Computed values

wurtzite ZnO with Mg on 25% of the cation sites, stress-free, one quasi-random Zn36Mg12O48 cell by r²SCAN (remark: not checked against measurements) => a-axis lattice parameter 3.244 angstrom, lattice parameter c 5.185 angstrom
LiPd₂Tl (#139) by GGA-PBEsol => a-axis length 4.109 angstrom, c 7.462 angstrom; vs experiment: a = 4.137, c = 7.318 Å (ternary variant of Al3Ti type)
Ce-doped Pca21 ZrO₂, 12.5% of cation sites, with (010)-layered dopants occupying adjacent cation planes in sequence, Zr₂₈Ce₄O₆₄ supercell, cell shape and volume relaxed to zero stress by r2SCAN+rVV10 => a-axis lattice parameter 5.302 angstrom, unit-cell dimension along the b axis 5.115 angstrom, lattice parameter c 5.142 angstrom
Zr-doped Pca21 HfO₂, 25% of cation sites, with (010)-layered dopants occupying adjacent cation planes in sequence, Hf₂₄Zr₈O₆₄ supercell, cell shape and volume relaxed to zero stress by r²SCAN => a-axis lattice parameter 5.256 angstrom, unit-cell dimension along the b axis 5.040 angstrom, lattice parameter c 5.069 angstrom
In-Y co-doped wurtzite AlN with 12.5% In and 12.5% Y on the cation sites, zero pressure, one Al₃₆In₆Y₆N₄₈ SQS by GGA-PBEsol (remark: not checked against measurements) => a-axis lattice parameter 3.248 angstrom, lattice parameter c 5.151 angstrom
wurtzite GaN with Mg on 8.33% of the cation sites and Ti on 8.33% of the cation sites, (0001) film at -2% biaxial strain, one quasi-random Ga40Mg4Ti4N48 cell by r2SCAN+rVV10 (remark: not checked against measurements) => a-axis lattice parameter 3.140 angstrom, lattice parameter c 5.237 angstrom
lanthanum-doped zinc blende GaN, 8.33 at.% on the cation sublattice, zero pressure, one Ga₄₄La₄N₄₈ SQS by DFT-LDA (remark: not checked against measurements) => a-axis lattice parameter 4.539 angstrom
vacancy-compensated Ca-doped Pca2₁ Hf₀.₂₅Zr₀.₇₅O₂, Ca on 3.12% of cation sites and vacancies on 1.56% of O sites, zero pressure, one Zr₂₄Hf₇CaO₆₃ SQS by r2SCAN+rVV10 (remark: not checked against measurements) => a-axis lattice parameter 5.264 angstrom, unit-cell dimension along the b axis 5.055 angstrom, lattice parameter c 5.093 angstrom
polar Pca2₁ phase of ZrO₂ with 6.25 cat.% Al and F on 3.12% of anion sites, zero pressure, one Zr₃₀Al₂O₆₂F₂ SQS by HSE (remark: not checked against measurements) => a-axis lattice parameter 5.283 angstrom, unit-cell dimension along the b axis 5.037 angstrom, lattice parameter c 5.071 angstrom
polar orthorhombic (Pca21) ZrO₂ with Y on 3.12% of the cation sites and Ta on 3.12% of the cation sites, zero pressure, one Zr₃₀YTaO₆₄ SQS by r2SCAN+rVV10 (remark: not checked against measurements) => a-axis lattice parameter 5.273 angstrom, unit-cell dimension along the b axis 5.065 angstrom, lattice parameter c 5.087 angstrom
anatase TiO₂:Al (2 Al replacing Ti, 1 O vacancy, 12-formula-unit cell), lowest-energy configuration found, relaxed to zero stress, space group C2/m, parent anatase axes with a ≤ b by GGA-PBEsol (remark: not checked against measurements) => cell length a 3.667 angstrom, length of lattice vector b 3.814 angstrom, c 9.687 angstrom, cell volume divided by the number of formula units 33.85 Å^3, largest deviation of α, β or γ from 90° 2.1 deg
Zr2Ir (I4/mcm) by r²SCAN (remark: the lattice has imaginary phonons at 295 K in one or more functionals) => a-axis length 6.506 angstrom, c 5.772 angstrom; vs experiment: a = 6.51, c = 5.62 Å (C16)